Simulation summary

Sr2Ir4ZnGa3 (P-4m2) was studied in r2SCAN, where its dNN(Ir–Ga) equals 2.50 Å, its dNN(Ir–Zn) equals 2.52 Å and its dNN(Sr–Ga) equals 3.28 Å.